First-principles data

Task: estimate the LAK on r2SCAN geometries result for an O atom (bonded to 3 In and 1 Zn; 3.48 Å from the defect) at an O vacancy holding one H (charge -1; as H on metal; the missing O was bonded to 2 In and 1 Zn; nearest metals In at 1.9 Å, Zn at 2.2 Å, In at 2.2 Å, Ga at 3.3 Å and Ga at 3.6 Å) in non-crystalline InGaZnO4 (remark: such values missed their lab check; a learned potential made the glass; it may ionize in a larger cell; metals trap two of the electrons, and in HSE06 such forms are almost never as stable as charge +1; includes a lasting rearrangement of the glass).
Answer: ¹⁷O QCC (C_Q) -2.39 MHz